First-principles data

compound  symmetry  system  theory  directionally averaged hole effective mass (harmonic mean) [m0]  total energy per atom referenced to zero strain [meV atom⁻¹]  mean biaxial stress (tension positive) [GPa]
Ag2CdSiS3Te  Cm  +1.6% isotropic strain within the (001) plane  GGA-PBEsol  0.706  1.801  0.797